First-principles data

With DFT-r2SCAN, we obtain for wurtzite Si0.5Ge0.5 (space group P63mc) an energy difference ΔE with respect to the P3m1 phase of 14.10 meV per atom.
Calculations on hexagonal ordered Sn0.5Ge0.5 (space group P63mc) with GFN1-xTB (tight binding) yield an energy difference ΔE with respect to the P3m1 phase of -40.62 meV per atom.
With WC, we obtain for wurtzite silicon carbide (initially wurtzite) (remark: doubtful: it includes the strain energy of another functional's geometry) an energy difference ΔE with respect to the P3m1 phase of 2.79 meV per atom.